* SrAl₄O₇ (strontium dialuminate) (space group #15), temperature: 300, mass of: Sr, mass: 20.0: Boltzmann equation in r2SCAN, with Sr's mass set to 20 κl,avg (300 K, BTE, r2SCAN, mass of one element modified) 11.66 W/m-K, maximum directional κL at 300 K from the r2SCAN phonon Boltzmann transport equation with one element's mass modified 15.29 W/m-K, lowest directional κL at 300 K (r2SCAN, phonon BTE, mass of one element altered) 9.72 W/m-K, r2SCAN-BTE phonon thermal conductivity anisotropy factor (highest/lowest direction) at 300 K after changing the atomic mass of one element 1.57, direction-averaged κL at 300 K without isotope scattering (r2SCAN phonon BTE, modified atomic mass for one element) 11.68 W/m-K, mean phonon Γ/ω at 300 K (r2SCAN BTE, atomic mass of one species altered) 1.00 %
* MoY₃O₆ (space group #206): HSE06 computed band-gap energy 2.80 eV
* SnHgCu₂SeS₃ (space group #8), temperature: 300, mass of: Hg, mass: 112.4: Boltzmann equation in r2SCAN, with Hg's mass set to 112.4 (remark: without scattering by electrons) κl,avg (300 K, BTE, r2SCAN, mass of one element modified) 2.53 W/m-K, maximum directional κL at 300 K from the r2SCAN phonon Boltzmann transport equation with one element's mass modified 2.79 W/m-K, lowest directional κL at 300 K (r2SCAN, phonon BTE, mass of one element altered) 2.08 W/m-K, r2SCAN-BTE phonon thermal conductivity anisotropy factor (highest/lowest direction) at 300 K after changing the atomic mass of one element 1.34, direction-averaged κL at 300 K without isotope scattering (r2SCAN phonon BTE, modified atomic mass for one element) 2.55 W/m-K, BTE-calculated LTC along the a axis at 300 K using r2SCAN with one element assigned a different mass 2.73 W/m-K
* D019 Rh₃Mo (space group #194), (0001) face: r2SCAN electron work function 5.19 eV